Calculated properties

| crystal | space group | theory | second-order elastic constant C44 [GPa] | Voigt-Reuss-Hill Poisson ratio ν_VRH | longitudinal wave speed c_L in a polycrystal [km/s] | polycrystalline shear wave velocity [km/s] | Debye temperature derived from elastic moduli [K] |
|---|---|---|---|---|---|---|---|
| tetragonal Co2TaSi2 | I4/mmm, no. 139 | PET-OMat-S (machine-learned potential) | 90.17 | 0.304 | 5.977 | 3.173 | 451.7 |